Calculated properties

LAK on r²SCAN geometries predicts that an In atom (neighbours O at 2.09, 2.12, 2.15, 2.17 and 2.21 Å; nearest metal Ga at 3.00 Å; 2.11 Å from the defect) at an O vacancy (charge +1; the missing O was bonded to 1 In, 1 Ga and 2 Zn; nearest metals Ga at 1.6 Å, In at 2.1 Å, Zn at 2.5 Å, Zn at 2.5 Å and Zn at 3.7 Å) in a-InGaZnO$_{4}$ model prepared by cooling at 3 K/ps (remark: a learned potential made the glass; this form is never the stable one in HSE06) has a net s spin on the atom (in its PAW sphere) of 0.008 electrons, a net p spin on the atom (in its PAW sphere) of 0.010 electrons and a net d spin on the atom (in its PAW sphere) of 0.009 electrons.